DFT results

Experimentally, In2O3 (Ia-3) has a band gap of 2.62 eV (single crystal, indirect forbidden, optical absorption). Calculations on bixbyite indium(III) oxide [Ia-3] with HSE06@PBE yield a theoretical band gap Eg of 2.33 eV.
Calculations on MoSn2 [P6222] with PBE yield a theoretical band gap Eg of 0.19 eV.
With GW (G0W0@PBE), we obtain for In2AlAs3 [P3m1] (-1% uniaxial strain along [1-100]) a theoretical band gap Eg of 0.80 eV.
With PBEsol, we obtain for Ge3Si3N8 [R3] (-3.6% biaxial strain in the (0001) plane) a theoretical band gap Eg of 3.10 eV.
In experiments on Ga0.75Al0.25N (alloy, amorphous), the optical gap is 4.1 eV (film, from transmission cutoff near 300 nm, UV-visible transmission). Calculations on ordered Ga0.75Al0.25N [P-43m] with LDA yield a theoretical band gap Eg of 2.50 eV.
With PBEsol, we obtain for AuCuSn2 [P-3m1] (uniaxial strain ∥ [1-100]: +3%, transverse dimensions constant) a theoretical band gap Eg of 0.00 eV.
With LDA, we obtain for In5AlSbPAs4 [Pm] a theoretical band gap Eg of 0.00 eV.
Calculations on Sc2Ag2Sn [P4/mbm] with r2SCAN yield a theoretical band gap Eg of 0.00 eV.
Calculations on RbB3C5 [Amm2] with LDA yield a theoretical band gap Eg of 0.00 eV.
With PBE, we obtain for ordered Sn0.5Si0.5O2 [C2221] (uniaxial [100] strain of +0.8%) a theoretical band gap Eg of 2.93 eV.
Measurements on unstrained In0.8Ga0.2P (alloy, F-43m) find a band gap of 1.54 eV (single crystal, 300 K, direct, absorption). Calculations on ordered In0.8Ga0.2P [Imm2] (uniaxial [001] strain of +3%) with HSE06@PBE yield a theoretical band gap Eg of 1.34 eV.
With PBE, we obtain for Ga6P3As2Sb [Cm] (+2% (010) biaxial strain) (remark: doubtful: so small a gap may close between the k-points) a theoretical band gap Eg of 0.04 eV.
With PBEsol+D3(BJ), we obtain for GaAl2BN4 [Amm2] a theoretical band gap Eg of 1.78 eV.
With HSE06@PBE, we obtain for MgZnSSe [R3m] (using the CdZnSSe cell parameters) a theoretical band gap Eg of 2.79 eV.
Calculations on ordered MgSe0.75Te0.25 [P3m1] (uniaxial [1-100] strain of -0.8%) with GLLB-SC yield a theoretical band gap Eg of 3.45 eV.
Calculations on a 2D slab of arsenic(III) sulfide (εyy = +2%, other strain components zero, y in-plane and ⊥ shortest lattice vector) with HSE06@PBE yield a theoretical band gap Eg of 3.23 eV.